DFT results

1. FePtSbO6 in P-31c: r2SCAN+U electron DOS effective mass 16 m0, Nc at room temperature 1.6e+21 cm^-3, energy offset of the next same-spin conduction band 0.00 eV, hole effective mass 2.2 m0, effective hole mass for density of states calculations 4.8 m0, valence band effective density of states Nv at room temperature 2.7e+20 cm^-3
2. Rb₂SCl₄ in I4/mmm, tetragonal: r2SCAN+rVV10 electron DOS effective mass 4.1 m0, Nc at room temperature 2.1e+20 cm^-3, splitting between the lowest and second-lowest conduction bands 0.62 eV, hole effective mass 14 m0, effective hole mass for density of states calculations 16 m0, valence band effective density of states Nv at room temperature 1.6e+21 cm^-3
3. CeLi₂K₂O₄ in C2/m, monoclinic: DFT (r2SCAN) electron DOS effective mass 20 m0, Nc at room temperature 2.2e+21 cm^-3, splitting between the lowest and second-lowest conduction bands 0.20 eV, hole effective mass 4.4 m0, effective hole mass for density of states calculations 7.3 m0, valence band effective density of states Nv at room temperature 4.9e+20 cm^-3
4. YRbSe₄ in P4/nbm, tetragonal: r2SCAN+rVV10 electron DOS effective mass 2.2 m0, Nc at room temperature 8e+19 cm^-3, splitting between the lowest and second-lowest conduction bands 0.26 eV, hole effective mass 0.46 m0, effective hole mass for density of states calculations 1.1 m0, valence band effective density of states Nv at room temperature 2.8e+19 cm^-3
5. (H3O)2UF6 in C2/m: r2SCAN+rVV10 electron DOS effective mass 26 m0, Nc at room temperature 3.4e+21 cm^-3, energy offset of the next same-spin conduction band 0.02 eV, E_CBM(opposite spin) − E_CBM 0.60 eV, effective hole mass for density of states calculations 28 m0, valence band effective density of states Nv at room temperature 3.6e+21 cm^-3
6. Cs2TmLuS4 in P-3m1: r2SCAN+rVV10 electron DOS effective mass 1.1 m0, Nc at room temperature 2.9e+19 cm^-3, splitting between the lowest and second-lowest conduction bands 0.39 eV, hole effective mass 1.0 m0, effective hole mass for density of states calculations 2.5 m0, valence band effective density of states Nv at room temperature 9.7e+19 cm^-3
7. Ag2SnTe3 in Cmc21: r2SCAN+rVV10 electron DOS effective mass 0.061 m0, Nc at room temperature 3.8e+17 cm^-3, splitting between the lowest and second-lowest conduction bands 0.45 eV, hole effective mass 0.89 m0, effective hole mass for density of states calculations 1.2 m0, valence band effective density of states Nv at room temperature 3.2e+19 cm^-3
8. C₄H₈ClLiO₂ in P2₁2₁2₁, orthorhombic: r2SCAN+rVV10 electron DOS effective mass 2.0 m0, Nc at room temperature 7e+19 cm^-3, splitting between the lowest and second-lowest conduction bands 0.00 eV, hole effective mass 14 m0, effective hole mass for density of states calculations 11 m0, valence band effective density of states Nv at room temperature 9.7e+20 cm^-3
9. Cr2Ti3Sb(PO4)6 in P1: r2SCAN+U electron DOS effective mass 23 m0, Nc at room temperature 2.7e+21 cm^-3, energy offset of the next same-spin conduction band 0.02 eV, E_CBM(opposite spin) − E_CBM 0.02 eV, hole effective mass 48 m0, effective hole mass for density of states calculations 15 m0
10. SnCdRb₂Se₄ in I-42m, tetragonal: r2SCAN+rVV10 electron DOS effective mass 0.33 m0, Nc at room temperature 4.7e+18 cm^-3, splitting between the lowest and second-lowest conduction bands 1.55 eV, hole effective mass 1.2 m0, effective hole mass for density of states calculations 2.8 m0, valence band effective density of states Nv at room temperature 1.1e+20 cm^-3
11. ZnCdHgF₆ in P-31c, trigonal: DFT (r2SCAN) electron DOS effective mass 0.46 m0, Nc at room temperature 7.7e+18 cm^-3, splitting between the lowest and second-lowest conduction bands 1.44 eV, hole effective mass 8.6 m0, effective hole mass for density of states calculations 15 m0, valence band effective density of states Nv at room temperature 1.5e+21 cm^-3
12. RbIrPoO6 in P312: DFT (r2SCAN) electron DOS effective mass 8.5 m0, Nc at room temperature 6.2e+20 cm^-3, energy offset of the next same-spin conduction band 0.11 eV, hole effective mass 1.1 m0, effective hole mass for density of states calculations 2.8 m0, valence band effective density of states Nv at room temperature 1.2e+20 cm^-3